Computed values

crystal & symmetry & theory & lowest optical phonon at the zone centre (negative if imaginary) [cm⁻¹] & resistivity from phonons at 300 K (in the basal plane) [μΩ cm] & resistivity from phonons at 300 K (along c) [μΩ cm] & electron-phonon coupling constant λ & electrons' mean free path at 300 K [nm] \\
\hline
V4As2CN & P-3m1 & PBEsol & 125.6 & 42.88 & 33.62 & 0.640 & 2.810 \\